Simulation summary

Calculations on a 2D sheet of orthorhombic TiS3 (Cmcm) (2 ML) with HLE17 yield an electron affinity χ of 6.29 eV.

With optB88-vdW, we obtain for the trigonal LiRbTeCl6 (11-20) surface (P312) (9.9 Å slab) an electron affinity χ of 4.83 eV.

With WC, we obtain for the monoclinic CsAsF4 (100) surface (C2) (11.4 Å slab) an electron affinity χ of 2.35 eV.

With r²SCAN, we obtain for the (001) surface of NaRhF6 (Fm-3m) (4.2 Å film) an electron affinity χ of 7.47 eV.

With vdW-DF3-opt2, we obtain for the (11-20) surface of BaTiF6 (R-3m) (11.1 Å film) an electron affinity χ of 4.78 eV.

With r²SCAN, we obtain for the (11-20) surface of Mg2STe (R3m) (12.8 Å film) an electron affinity χ of 3.04 eV.

Calculations on the orthorhombic CuFrO2 (100) surface (Cmcm) (13.7 Å slab) with HSE06 yield an electron affinity χ of 1.98 eV.

Calculations on a 2D sheet of orthorhombic SnZrSSe3 (Pmn21) (thickness 1 layer) with r2SCAN+D3(BJ) (remark: doubtful) yield an electron affinity χ of 6.08 eV.